Computed values

## hexagonal BaCuBi [P-6m2, #187]
r2SCAN+SOC results
density of electronic states g(E) within roughly 0.2 eV on either side of the Fermi level: 0.256 states/eV per atom
mean carrier speed at the Fermi energy: 2.248 10⁵ m/s